* Y7V8MoO32 (yttrium vanadium molybdenum oxide) (C2), (10-1) face: r2SCAN meta-GGA surface energy 1.19 J/m²
* Ca2Pt2Ge (calcium platinum germanide) (C2/c), (110) face: r2SCAN meta-GGA surface energy 1.00 J/m²
* ordered In0.5Al0.5Bi (I-42d), (102) face: r²SCAN+rVV10 surface energy 0.50 J/m²
* AuCd-type NbPt, (001) face: r2SCAN meta-GGA surface energy 2.13 J/m²
* Mg4Mn5Te3O18 (P-1), (1-10) surface: r2SCAN meta-GGA surface energy 0.90 J/m²
* intermetallic Hf2Ga2Al (Fdd2), (100) face: r2SCAN meta-GGA surface energy 1.77 J/m²
* LiAg7Mg16Ga8Te32 (I-42m), (103) face: r2SCAN meta-GGA surface energy 0.47 J/m²
* Nb5Si3 (I4/mcm), (114) surface: DFT (PBEsol) surface energy 2.69 J/m²
* Ru2O5 (C2/c), (11-1) surface: r2SCAN meta-GGA surface energy 1.11 J/m²
* Sr4Ca11TiO16 (strontium calcium titanium oxide) (I4/mmm), (001) face: r2SCAN meta-GGA surface energy 0.59 J/m²
* Ca16Ge15O46(CO2) (P-1), (01-1) surface: r2SCAN meta-GGA surface energy 0.94 J/m²
* Pr2Co15Al2 (R-3m), (11-20) surface: r2SCAN meta-GGA surface energy 1.91 J/m²
* Ba4Ta2O9 (P63/m), (0001) surface: r2SCAN meta-GGA surface energy 0.68 J/m²
* Tl2MnCl4 (thallium manganese chloride) (P2_1/m), (010) face: r²SCAN+rVV10 surface energy 0.19 J/m²
* Ag2HgGeTe2S2 (C2), (110) surface: r²SCAN+rVV10 surface energy 0.29 J/m²
* BaCu2Te2 (barium copper telluride) (Pnma), (111) face: r2SCAN meta-GGA surface energy 0.44 J/m²